{"formula": "VSeTe", "sg": "P-3m1", "case": "2D sheet, thickness of 3 layers", "xc": "PBE+D2", "remark": "doubtful", "work function [eV]": 5.28}
{"formula": "alpha-Ti (0001)", "sg": "P6_3/mmc", "case": "20.4 Å thick layer", "experiment": "work function = 4.45 eV (hcp, (0001) face)", "xc": "optB88-vdW", "work function [eV]": 4.68}